Computed values

| Crystal | Space group | Case | Functional | Remark | Result |
|---|---|---|---|---|---|
| the second intermediate in the aqueous cleavage of the Si-N bond of SiF3-NHSiH3 (a cluster model of silicon nitride) by water (helped by acetic acid) | - | 3 further explicit waters, etchant at 1 mol/L, associative path; at this point: adduct | ωB97M-V/SMD//B3LYP-D4 | - | Si-N Wiberg bond order (bond to the leaving group) 0.77; intrinsic atomic orbital (IAO) charge on the Si center 1.95 e; leaving N atom charge (IAO) -1.20 e; bond order (Wiberg) of the new Si–O linkage 0.67 |
| adsorbate-free β-Si3N4(0001) | - | surface Si atom (bonded to 3 N, and to N of the adsorbate; 0.1 Å below the adsorbate-free surface's top heavy atom) beside the adsorbed product of the step Hf(NEtMe)4 → Hf(NEtMe)3* + NEtMe*, coverage = 0.67/nm2 | r²SCAN ΔSCF on r²SCAN+rVV10 geometries | its lab check passed, but had no case like this; the surface is metastable, as it has a lower form; the product may have lower forms | Si 2p3/2 BE (vs. E_vac of the adsorbate-free surface, one-point calibration to experiment) 106.18 eV; Si 2p3/2 chemical shift referenced to the substrate's own Si 2p3/2 line -0.63 eV; initial-state component of the Si 2p3/2 binding energy shift with respect to the substrate line -0.62 eV; core-hole screening contribution to the Si 2p3/2 BE shift relative to the substrate signal -0.01 eV |
| carbon (C) | Fd-3m | interstitial B atom (B_i), N_defect = 1e20 cm^-3, charge state -1, free-carrier scattering omitted | r²SCAN + T-matrix and Boltzmann transport | this method missed its lab check on dopants that give free carriers | average phonon-defect scattering rate at 4 THz 0.33 ns⁻¹; average phonon-defect scattering rate at 6 THz 2.0 ns⁻¹; average phonon-defect scattering rate at 8 THz 9.0 ns⁻¹; average phonon-defect scattering rate at 12 THz 180 ns⁻¹; average phonon-defect scattering rate at 16 THz 130 ns⁻¹; average phonon-defect scattering rate at 24 THz 110 ns⁻¹ |
| fluorinated bixbyite In2O3(111), with 3.4 F per nm² | - | reaction In(HCOO)3* → In vacancy + In(HCOO)3(g) at a top In atom (originally bonded to 3 O and 3 F), 1.78 nm² cell | rev-vdW-DF2//r²SCAN+rVV10 | not checked against measurements; a state may be metastable | energy to desorb the etch product 3.96 eV |
| F-covered Mo(100) at a coverage of 5.1 F atoms/nm², starting from the clean surface | - | lateral cell area of 0.79 nm² | r²SCAN+rVV10 | from a provisional projection; r2SCAN+rVV10's magnetism here may be an artefact | initial mean ICOHP of intact Mo–Mo backbonds, surface Mo later bonded to 1 added F -2.18 eV; average back-bond ICOHP to Mo after surface modification (unbroken bonds, surface Mo with 1 added F) -1.86 eV |
| Ge(OEt)4 adsorbed on α-cristobalite SiO2(101) with 4.9 single silanols per nm² | - | undissociated, 0.61 molecules/nm² | r²SCAN+rVV10 | - | shortest O-H···O hydrogen bond length, from surface H to acceptor O 1.73 Å; largest Δr(C–O) upon adsorption 0.021 Å; largest Δr(Ge–O) upon adsorption 0.010 Å |
| reaction Ru(Me-amd)(CO)2* → Ru(Me-amd)(CO)* + CO* on Al-terminated RuAl(100) | - | Me-amd: N,N'-dimethylacetamidinate | harmonic transition-state theory on optB88-vdW//rev-vdW-DF2 | the same calculation in rev-vdW-DF2 missed its lab check on barriers; the saddle has no imaginary mode on a rigid slab; the barrier may be too low, as DFT didn't follow the whole path | log10 of the forward rate constant in s⁻¹ at 200 °C -2.0; log10 of the forward rate constant in s⁻¹ at 300 °C 0.6; log10 of the forward rate constant in s⁻¹ at 400 °C 2.5; log₁₀(k_−1/s⁻¹), reverse step, per site with θ = 1 for each reacting adsorbate, T = 300 °C 4.5 |
| wurtzite aluminum nitride | P63mc | Ti on the Al site (TiAl), lowest-energy configuration for each charge state | hybrid DFT (HSE06) | not checked against measurements | (0/1-) charge transition level above the VBM 4.93 eV; pressure coefficient of the energy separation from the VBM up to the (0/-1) level 16 meV/GPa; pressure derivative of the (0/-1) level depth below the conduction-band minimum 28 meV/GPa |
| SiN(CH3)2* → N(CH3)2* + Si* step on the Si-terminated Mo5Si3(110) slab | - | - | harmonic transition-state theory on optB88-vdW//rev-vdW-DF2 | the same calculation in rev-vdW-DF2 missed its lab check on barriers | log10 of the forward rate constant in s⁻¹ at 200 °C 0.4; log10 of the forward rate constant in s⁻¹ at 300 °C 2.3; log10 of the forward rate constant in s⁻¹ at 400 °C 3.7; log₁₀(k_−1/s⁻¹), reverse step, per site with θ = 1 for each reacting adsorbate, T = 300 °C 4.4 |
| +2 charged peroxide defect (self-trapped holes) in amorphous InGaZnO4 | - | on atoms within a few Å of an O site at the top of the valence band, originally bonded to Zn at 1.95 Å, Ga at 1.95 Å, Zn at 2.00 Å, In at 2.17 Å, Fermi level at the conduction band minimum, against the perfect film | hybrid DFT (HSE06) | a learned potential made the glass; not checked against measurements, and a related check on crystals missed; one site in one model | defect formation energy E^f[X^q] for q = +2 3.70 eV |
| Ca and Ta co-doped wurtzite GaN (33.3% and 16.7% of cation sites, respectively) | - | stress-free, Ga24Ca16Ta8N48 SQS supercell, one configuration | DFT (PBEsol) | not checked against measurements | basal-plane static dielectric constant at fixed strain 13.35; static k value along c at fixed strain 15.38 |
| RuO4 on Ru(0001) | - | - | detailed balance with unit sticking on rev-vdW-DF2 | this method missed its lab check on binding energies; some starts fell apart, so it may be short-lived | log10 of the desorption rate constant in s⁻¹ at 200 °C -33.4; log10 of the desorption rate constant in s⁻¹ at 300 °C -24.8; log10 of the desorption rate constant in s⁻¹ at 400 °C -18.8 |
| hydroxylated α-Al2O3(0001) surface with 15.3 bridging OH groups per nm² | - | band of the O-H stretch of hydrogen-bonded OH bonded to two Al (one mode per cell) at the reacting site after the step O-H* + MoOCl4 → O-MoOCl3* + HCl, lateral cell size 1.4 nm² | rev-vdW-DF2 | the product may have lower forms | mean length of the bonds involved in the stretch 0.974 Å |
| one Ni atom on free-standing monolayer h-BN with a 21.8° tilt boundary of pentagons and heptagons, with N-N bonds | - | - | rev-vdW-DF2 on r²SCAN+rVV10 geometries | not checked against measurements | out-of-plane diffusion barrier across the sheet from the top side, from the landing site 1.90 eV; activation energy for passing through the sheet from below, starting from the landing site 1.90 eV |
| amorphous In-Ga-Zn oxide (In:Ga:Zn = 1:3:2) | - | O atom (bonded to 1 In and 2 Ga at 1.86 to 2.13 Å), defect-free, quenched sample 3 | r²SCAN with semicore states | such values missed their lab check; a learned potential made the glass | ¹⁷O quadrupolar coupling constant C_Q 3.56 MHz |
| H interstitial in amorphous Ga-Zn-O (Ga:Zn = 2:1) | - | structure 3, 168 atoms per cell | HSE06 (relaxed in HSE06) + transition-state theory with r²SCAN prefactors | a learned potential made the glass; the activation energy is too high, to judge by measurements | log₁₀(D / cm² s⁻¹) at 100 °C for EF = E_CBM, including trapping at q = -1 -19.0; log₁₀(D / cm² s⁻¹) at 200 °C for EF = E_CBM, including trapping at q = -1 -15.3; log₁₀(D / cm² s⁻¹) at 300 °C for EF = E_CBM, including trapping at q = -1 -13.0; log₁₀(D / cm² s⁻¹) at 400 °C for EF = E_CBM, including trapping at q = -1 -11.3 |